{"formula": "single Co adatom on Cu(100) with 0.25 ML Ni substituted into the top layer", "xc": "r²SCAN+rVV10", "remark": "not checked against measurements; the added element's arrangement is assumed", "hopping diffusion barrier in the easiest direction [eV]": 0.828, "barrier for exchange with a surface atom [eV]": 0.937}
{"formula": "Pt adatom on Pt(110)", "xc": "r²SCAN+rVV10", "remark": "this method missed its lab check on barriers; the slab's magnetism may be an artefact", "hopping diffusion barrier in the easiest direction [eV]": 1.062, "hopping diffusion barrier in the second easiest direction [eV]": 1.693, "barrier for exchange with a surface atom [eV]": 0.791}
{"formula": "W adatom on W(110), ε_biax = +3%", "xc": "DFT-PBEsol", "remark": "not checked against measurements", "hopping diffusion barrier in the easiest direction [eV]": 1.015}
{"formula": "a single Rh adatom on Rh(111) under 1.5% of biaxial compression", "xc": "DFT-PBEsol", "remark": "not checked against measurements", "hopping diffusion barrier in the easiest direction [eV]": 0.156}